Formula  Symmetry  System  Method  Remark  Result
MgCd4S2Se3  R3m  -3% uniaxial strain along [0001]  DFT (r2SCAN)  -  atomic volume 26.6 Å³/atom
TiAu₄  I4/mmm, no. 139  -  WC  -  average DOS within approximately ±0.2 eV of the Fermi level 0.503 states/eV per atom
CdZn₂Se₃  P3m1, no. 156  at a pressure of 3 GPa  PET-OMAD-S (machine-learned potential)  -  atomic volume 23.1 Å³/atom
B4NAs3  Pmm2  -  SOGGA  -  theoretical band gap 0.00 eV
K₂NaAs  F4̄3m, no. 216  -  DFT (r2SCAN)  -  electron effective mass 0.15 mₑ
MnNi₂Pt₉  P3̄m1, no. 164  -  DFT (r2SCAN)  doubtful  mixing energy relative to MnPt₃ and NiPt₃ in the Pm3̄m structure 8.313 meV atom⁻¹
MnCuZn₆  P4/mmm, no. 123  +2% biaxial strain parallel to (001)  hybrid DFT (HSE06)  -  atomic volume 14.5 Å³/atom
InAlPAs  P3m1, no. 156  uniaxial strain ε = -3% along [11̄00]  DSH  -  theoretical band gap 1.95 eV
Ir₁₀NiPt  I4/mmm, no. 139  -  vdW-DF-cx  -  atomic volume 14.0 Å³/atom
Zr₂Co₂Ag  Immm, no. 71  -  DFT (r2SCAN)  -  density ρ 8.189 g/cm^3; mean nearest-neighbour (NN) spacing 2.450 angstrom; lattice parameter along the a axis 4.260 angstrom; lattice parameter b 5.278 angstrom; lattice parameter c 7.362 angstrom; ⟨dNN⟩ (Ag site, 4-fold coordination) 2.634 angstrom
SrPtAuZn  R3m, no. 160  fixed SrPtCuZn cell  DFT (r2SCAN)  -  minimum optical phonon frequency ω_min at the Γ point (imaginary modes negative) 79.40 cm-1
PtSeSO₈  Cm, no. 8  +0.8% biaxial strain parallel to (010)  PET-OMat-S+D3(BJ) (machine-learned potential)  -  minimum optical phonon frequency ω_min at the Γ point (imaginary modes negative) 63.37 cm-1
HfNbNi  Ima2, no. 46  -  DFT (PBEsol)  -  enthalpy of formation -0.27 eV per atom
LuCdPO  R3̄m, no. 166  fixed LuZnPO cell  DFT (r2SCAN)  -  mean nearest-neighbour (NN) spacing 2.287 angstrom; ⟨dNN⟩ (Cd site, 7-fold coordination) 2.656 angstrom
ScPtPd₂  P4/mmm, no. 123  at a pressure of 5 GPa  DFT (PBEsol)  -  theoretical band gap 0.00 eV
CdHgZn₃Te₅  Imm2, no. 44  -  DFT (r2SCAN)  -  density ρ 6.114 g/cm^3; mean nearest-neighbour (NN) spacing 2.694 angstrom; lattice parameter along the a axis 4.436 angstrom; lattice parameter b 4.436 angstrom; lattice parameter c 31.66 angstrom; ⟨dNN⟩ (Te site, 4-fold coordination) 2.727 angstrom